{"formula": "α-cristobalite SiO2(101) with a single-silanol density of 4.9 nm⁻²", "case": "band of the O-H stretch of weakly hydrogen-bonded OH bonded to Si (mixed with the O-H stretch of hydrogen-bonded OH bonded to Hf; one mode per cell) at the reacting site after the step O-HfBr3* + H2O → O-HfBr2(OH)* + HBr (earlier: HfBr4 binds at O-H and loses Br as HBr), 1.6 nm² surface cell", "xc": "DFT (PBEsol)", "remark": "such values missed their lab check in r2SCAN+rVV10; the product may have lower forms", "harmonic vibrational frequency [1/cm]": 3440}